Computed values

r²SCAN shifted to the HSE06 gap predicts that F3 N1 Zn3 in Pm-3m, #221 has a lowest photon energy with direct absorption coefficient α_dir ≥ 10 μm⁻¹ of 4.90 eV, a direct absorption coefficient at 589 nm of 0.00 per μm and an ideal solar cell efficiency for a 0.5 μm thick absorber with direct absorption only of 0.0 %. r²SCAN shifted to the HSE06 gap gives F1 Na3 Te1 in Pm-3m, #221 a lowest photon energy with direct absorption coefficient α_dir ≥ 10 μm⁻¹ of 4.13 eV, a direct absorption coefficient at 589 nm of 0.00 per μm and an ideal solar cell efficiency for a 0.5 μm thick absorber with direct absorption only of 1.1 %.